First-principles data

formula & space group & functional & average volume per atom [Å^3/atom] \\
\hline
Mg4HgZnO6 & P-3m1 & AM05 & 10.3 \\
Ni4Al & I4/m & PET-OMat-S (machine-learned potential) & 11.2 \\
YScAg2Ge2 & P3m1 & LDA & 18.6 \\
Cu3MoN4 & Pmn2_1 & PET-OMat-S (machine-learned potential) & 11.6 \\